* ScZnRhO4 in Imma, -0.75% biaxial strain in the (100) plane: DFT-PBEsol volume 11.1 Å3/atom
* CuAl2-type FeGe2, at p = 9 GPa: DFT-r2SCAN volume 13.4 Å3/atom